Computed values

a-SiO₂ with a surface OH coverage of 4.1 per nm², reaction O-[C3H9Si]* + AlH3(NMe3) → O-AlH2(NMe3)* + [C3H9Si]H (AlH3(NMe3) = trihydrido(trimethylamine)aluminium) at a full inhibitor layer of (dimethylamino)trimethylsilane (bound by SiMe3(NMe2) + H* → SiC3H9* + C2H7N; 2.8 per nm²), lateral cell area: 1.45 nm² / r2SCAN+rVV10 (remark: not checked against measurements; one patch of a glass that a learned potential made; the slab has a lower form) / E_TS relative to the separated reactants: 0.57 eV / activation barrier from the adsorbed state: 1.00 eV / reaction energy from the separated reactants to the adsorbed products: -0.50 eV / overall energy change of reaction from isolated reactants to isolated products: -0.50 eV
TiN(111), with a full layer of O in the places of the next N, and H on one O in three, carrying the product of Ru(chd)(CO)3 → Ru(chd)(CO)2* + CO, reaction Ru(chd)(CO)2* + H2 → RuH(CO)2(chd·H)* (and then RuC8H10O2 leaves to the gas), 0.93 nm² cell, gas at 10 Pa / transition-state theory on optB88-vdW//r2SCAN+rVV10 (remark: not checked against measurements; a higher saddle may lie on the way; an unconfirmed saddle; from a constrained structure, not a true saddle) / log10 of the rate constant from the adsorbed state in s⁻¹ at 250 °C: 6.7
bare TaN(100) (cubic, distorted), reaction RuCpEt(CO)2 → C9H9O2Ru* + H* (by C-H scission, with the H going to the surface's N; RuCpEt(CO)2 = dicarbonyl(cyclopentadienyl)(ethyl)ruthenium), surface cell area 1.54 nm², p = 10 Pa / transition-state theory on r2SCAN+rVV10 (remark: this method missed its lab check on sticking probabilities; a structure isn't fully relaxed; the ideal slab's distortion is peculiar to this cell; with estimated vibrations) / log10 A (s⁻¹), reaction from the adsorbed state, 250 °C: 13.2 / log10 of the rate constant from the adsorbed state in s⁻¹ at 250 °C: -0.6
amorphous HfO₂ slab with a surface OH density of 6.7 nm⁻² after a single ligand exchange between Mo(NMe2)4 and O-H* giving O-Mo(NMe2)3* and Me2NH, H2 adsorbed, surface cell area 1.19 nm², p = 10 Pa / transition-state theory on rev-vdW-DF2//r2SCAN+rVV10 (remark: not checked against measurements; one patch of a glass that a learned potential made; the precursor's own reaction is doubtful) / log10(equilibrium coverage) of the molecularly adsorbed species at 250 °C, as a fraction of sites and with reactions neglected: -8.3
bare Cu(111) surface, reaction Si(NCO)4 → Si(NCO)3* + NCO*, surface cell area 0.88 nm², p = 10 Pa / transition-state theory on r2SCAN+rVV10 (remark: this method missed its lab check on sticking probabilities; a higher saddle may lie on the way; an unconfirmed saddle) / Arrhenius activation energy referenced to the adsorbed state at 250 °C: 1.04 eV / log10 A (s⁻¹), reaction from the adsorbed state, 250 °C: 11.4 / log10 of the rate constant from the adsorbed state in s⁻¹ at 250 °C: 1.4 / lg(k_rev/s⁻¹), T = 250 °C: -0.2 / log10 of the one-way (forward) rate per site in s⁻¹ at 250 °C, with no reverse reaction: -5.0
amorphous Si3N4 with 4.3 NH2 and 4.3 NH per nm², reaction N-H* + HfCl4 → N-HfCl3* + HCl at a full inhibitor layer of (3-aminopropyl)triethoxysilane (bound by APTES → SiC9H22NO3* + H*; 1.7 per nm²), less one molecule per cell,, 1.16 nm² cell, gas at 10 Pa / transition-state theory on rev-vdW-DF2//r2SCAN+rVV10 (remark: not checked against measurements; an unconfirmed saddle; its edge-sharing tetrahedra may be unusually reactive; one patch of a glass that a learned potential made; the separated products may be too high; the slab has a lower form; with estimated vibrations) / log₁₀ of the net reaction rate per surface site (s⁻¹) at 150 °C, side reactions ignored: 1.7 / log₁₀ of the net reaction rate per surface site (s⁻¹) at 250 °C, side reactions ignored: 4.0 / log₁₀ of the net reaction rate per surface site (s⁻¹) at 350 °C, side reactions ignored: 4.1
clean NiSi(010) facet (space group No. 62 in the Pnma setting, shortest lattice vector b), reaction MoCl5 → MoCl4* + Cl* at a full inhibitor layer of butanethiol (bound by BuSH → C4H9S* + H*; 4.4 per nm²), less one molecule per cell,, lateral cell area: 1.13 nm² / r2SCAN+rVV10 (remark: not checked against measurements; the reference layer relaxed to a lower form; the slab has a lower form) / reaction energy from the separated reactants to the adsorbed products: -2.00 eV
hydroxylated monoclinic ZrO2(-111), with 4.5 bridging OH per nm², carrying the product of O-H* + Ru(cymene)(chd) → O-Ru(cymene)(chd·H)*, reaction Ru(cymene)(chd·H)* + H2 → Ru(chd·H)(H2)* + cymene (with the co-reactant's H-H bond parted), lateral cell area: 1.33 nm² / rev-vdW-DF2//r2SCAN+rVV10 (remark: not checked against measurements) / overall energy change of reaction from isolated reactants to isolated products: 1.83 eV
a-Al₂O₃ with a surface OH coverage of 7.2 per nm², reaction O-H* + MoCl5 → O-MoCl4* + HCl at a full inhibitor layer of octylphosphonic acid (bound by OctPO3H2 → OctPO3H2*; 4.5 per nm²), less one molecule per cell,, surface cell area 1.11 nm², p = 10 Pa / transition-state theory on HSE06-D3(BJ)//r2SCAN+rVV10 (remark: not checked against measurements; from a constrained structure, not a true saddle; one patch of a glass that a learned potential made; the reference layer relaxed to a lower form; the slab has a lower form; the true top may be higher; with estimated vibrations) / log10 of the rate constant from the adsorbed state in s⁻¹ at 400 °C: 0.1
bare W(110) surface, reaction C2H5S* → C2H4 + SH* at a full inhibitor layer of diethyl disulfide (bound by Et2S2 → 2 C2H5S*; 2.7 per nm²), lateral cell area: 1.48 nm² / optB88-vdW//r2SCAN+rVV10 (remark: r2SCAN+rVV10 missed its lab check on layers' densities and losses; the product isn't quite the equation's) / energy of reaction to the adsorbed products: 1.24 eV / ΔE_r (gaseous product desorbed): 1.04 eV
bare Mo(110) surface, reaction C3H10NSi* → CH3* + C2H7NSi* at a full inhibitor layer of hexamethyldisilazane (bound by SiMe3(NHSiMe3) → SiC3H10N* + SiC3H9*; 1.3 per nm²), lateral cell area: 1.54 nm² / r2SCAN+rVV10 / d_TS(Si–C) of the bond cleaved in the reaction: 2.15 Å / lower bound on the saddle-point imaginary frequency: 333 1/cm / zero-point energy correction to the activation energy: -0.08 eV
amorphous WO3 with 4.1 OH per nm² (a model of tungsten's native oxide), carrying the product of Ru(PhEt)(Et-chd) → Ru(PhEt)* + Et-chd, reaction Ru(PhEt)* + H2 → RuH(PhEt)* + H* (with that H on an atom that held the fragment), surface cell area 1.46 nm², p = 10 Pa / transition-state theory on rev-vdW-DF2//r2SCAN+rVV10 (remark: not checked against measurements; a lower path may exist; its electronic state is in doubt; one patch of a glass that a learned potential made; the precursor's own reaction is doubtful) / Arrhenius activation energy referenced to the adsorbed state at 250 °C: 0.46 eV / log10 of the rate constant from the adsorbed state in s⁻¹ at 250 °C: 7.8 / log10 of the one-way (forward) rate per site in s⁻¹ at 250 °C, with no reverse reaction: -0.1
disordered RuO₂ on Ru(0001) with an OH density of 3.8 nm⁻² (ruthenium native-oxide model), tris(acetylacetonato)ruthenium adsorbed, lateral cell area: 1.57 nm² / transition-state theory on optB88-vdW//r2SCAN+rVV10 (remark: not checked against measurements; its electronic state is in doubt; one patch of a glass that a learned potential made) / Arrhenius activation energy of molecular desorption at 250 °C: 1.69 eV / log10 of the first-order rate constant for molecular desorption in s⁻¹ at 150 °C: 1.2 / log10 of the first-order rate constant for molecular desorption in s⁻¹ at 250 °C: 5.1 / log10 of the first-order rate constant for molecular desorption in s⁻¹ at 350 °C: 7.7 / log10 of the first-order rate constant for molecular desorption in s⁻¹ at 450 °C: 9.5
bare Pt(111) surface, MoCl5 adsorbed on a full inhibitor layer of pyridine (bound by pyridine → C5H4N* + ½ H2; 4.2 per nm²), less one molecule per cell,, lateral cell area: 1.67 nm² / transition-state theory on r2SCAN+rVV10 (remark: not checked against measurements; the inhibitors move aside, over an unknown barrier; with estimated vibrations) / Arrhenius activation energy of molecular desorption at 400 °C: 2.33 eV / log₁₀ of the Arrhenius prefactor for desorption of the intact molecule, in s⁻¹, at 400 °C: 18.2 / log10 of the first-order rate constant for molecular desorption in s⁻¹ at 250 °C: -4.3 / log10 of the first-order rate constant for molecular desorption in s⁻¹ at 400 °C: 0.7 / log10 of the first-order rate constant for molecular desorption in s⁻¹ at 550 °C: 3.9
amorphous TiO₂ slab with a surface OH density of 4.1 nm⁻² after a single ligand exchange between Mo(NMe2)4 and O-H* giving O-Mo(NMe2)3* and Me2NH, reaction Mo(NMe2)3* + H2 → MoH(NMe2)2* + HNMe2, surface cell area 1.46 nm², p = 10 Pa / transition-state theory on HSE06-D3(BJ)//r2SCAN+rVV10 (remark: not checked against measurements; a lower path may exist; one patch of a glass that a learned potential made; the precursor's own reaction is doubtful) / Arrhenius activation energy referenced to the adsorbed state at 250 °C: 0.69 eV / log10 of the rate constant from the adsorbed state in s⁻¹ at 250 °C: 3.0 / lg(k_rev/s⁻¹), T = 250 °C: 6.2 / log10 of the one-way (forward) rate per site in s⁻¹ at 250 °C, with no reverse reaction: -4.4
AlN(0001), with NH2 on three in four of the top Al atoms and NH3 on the rest, carrying the product of Mo(cht)(CO)3 → Mo(cht)(CO)2* + CO, reaction Mo(cht)(CO)2* + H2 → Mo(cht)(CO)2(H2) (which leaves the surface), lateral cell area: 1.00 nm² / optB88-vdW//r2SCAN+rVV10 (remark: not checked against measurements; the polar slab has an unscreened field) / overall energy change of reaction from isolated reactants to isolated products: 0.65 eV
clean (111) face of CoSi₂ exposing a Si-Co-Si triple layer, reaction HfCl4 → HfCl3* + Cl* at a full inhibitor layer of (dimethylamino)trimethylsilane (bound by SiMe3(NMe2) → SiC5H14N* + H*; 2.7 per nm²), less one molecule per cell,, lateral cell area: 1.10 nm² / r2SCAN+rVV10 / Bader atomic charge of the Hf atom taking part in the reaction, at the transition state: 2.23 e / Bader atomic charge of the Cl atom taking part in the reaction, at the transition state: -0.59 e
hydroxylated hexagonal La2O3(0001), with 10.0 OH per nm², reaction [C6H6N]* + MoCl5 → Cl* + [C6H6N]MoCl4 at a full inhibitor layer of aniline (bound by aniline + OH* → C6H6N* + H2O; 3.3 per nm²), less one molecule per cell,, 1.20 nm² cell / optB88-vdW//r2SCAN+rVV10 (remark: not checked against measurements; in the adsorbed product the ligand only bridges to the surface; the slab has a lower form; the surface has many forms, and lower ones may exist) / reaction energy from the separated reactants to the adsorbed products: -1.98 eV
amorphous MoO3 with 4.1 OH per nm² (a model of molybdenum's native oxide), reaction Ru(tmm)(CO)3 → Ru(tmm)(CO)2* + CO (Ru(tmm)(CO)3 = tricarbonyl(trimethylenemethane)ruthenium) at a full inhibitor layer of butanethiol (bound by BuSH + OH* → C4H9S* + H2O; 4.1 per nm²), less one molecule per cell,, 1.46 nm² cell / HSE06-D3(BJ)//r2SCAN+rVV10 (remark: not checked against measurements; one patch of a glass that a learned potential made) / reaction energy from the separated reactants to the adsorbed products: 1.18 eV / overall energy change of reaction from isolated reactants to isolated products: 1.40 eV
bare Ru(0001) surface, reaction Ru(tmm)(CO)3 → C7H5O3Ru* + H* (by C-H scission; Ru(tmm)(CO)3 = tricarbonyl(trimethylenemethane)ruthenium) at a full inhibitor layer of 1-hexene (bound by BuCHCH2 → C6H11* + ½ H2; 4.4 per nm²), less one molecule per cell,, lateral cell area: 1.57 nm² / rev-vdW-DF2//r2SCAN+rVV10 (remark: not checked against measurements) / reaction energy from the separated reactants to the adsorbed products: -0.49 eV
Si(100)-(2×1), with one NH2 and one H on each dimer, and every NH2 on the same side of the row, reaction Mo(CO)6 → MoC6O6(NH2)* (in which the surface's Si-N bond parts, with what it took from the surface in brackets), 1.18 nm² cell, gas at 10 Pa / transition-state theory on ωB97M-V//r2SCAN+rVV10 (remark: r2SCAN+rVV10 missed its lab check on sticking probabilities; the product can fall back, so it assumes a further step that takes 1 s; with estimated vibrations) / log₁₀ of the net reaction rate per surface site (s⁻¹) at 150 °C, side reactions ignored: -15.6 / log₁₀ of the net reaction rate per surface site (s⁻¹) at 250 °C, side reactions ignored: -15.6 / log₁₀ of the net reaction rate per surface site (s⁻¹) at 350 °C, side reactions ignored: -15.6 / log₁₀ of the net reaction rate per surface site (s⁻¹) at 450 °C, side reactions ignored: -15.6
H-terminated Si₀.₅Ge₀.₅(100)-(2×1) (one H per dimer atom), reaction Ge-H* + MoF6 → Ge-F* + MoHF5, surface cell area 1.22 nm², p = 10 Pa / transition-state theory on rev-vdW-DF2//r2SCAN+rVV10 (remark: this method missed its lab check on sticking probabilities; a higher saddle may lie on the way; an electron probably moves on adsorption; one random arrangement of the alloy; the path was followed in a higher electronic state; with estimated vibrations) / log₁₀ of the net reaction rate per surface site (s⁻¹) at 150 °C, side reactions ignored: -6.0 / log₁₀ of the net reaction rate per surface site (s⁻¹) at 250 °C, side reactions ignored: -4.6 / log₁₀ of the net reaction rate per surface site (s⁻¹) at 350 °C, side reactions ignored: -3.7 / log₁₀ of the net reaction rate per surface site (s⁻¹) at 450 °C, side reactions ignored: -3.1
a-Ta₂O₅ at 4.7 OH nm⁻² with surface-bound O-MoO₂(acac)* from the MoO₂(acac)2 + O-H* ligand-exchange step with Hacac elimination, reaction MoO2(acac)* + H2 → MoHO(OH)(acac)*, surface cell area 1.27 nm², p = 10 Pa / transition-state theory on ωB97M-V//r2SCAN+rVV10 (remark: not checked against measurements; one patch of a glass that a learned potential made; the precursor's own reaction is doubtful; the reference surface relaxed to a lower form; the slab has a lower form; with estimated vibrations) / log10 of the rate constant from the adsorbed state in s⁻¹ at 250 °C: -5.9
bare TiSi₂ (C54) (001), reaction Hf(NMe2)4 → C8H23HfN4* + H* (by C-H scission; Hf(NMe2)4 = tetrakis(dimethylamido)hafnium) at a full inhibitor layer of aniline (bound by aniline → C6H6N* + H*; 4.5 per nm²), less one molecule per cell,, surface cell area 1.57 nm², p = 10 Pa / transition-state theory on r2SCAN+rVV10 (remark: not checked against measurements; other bonds change too; the inhibitors move aside, over an unknown barrier; the slab has a lower form; with estimated vibrations) / log10 of the rate constant from the adsorbed state in s⁻¹ at 250 °C: -10.4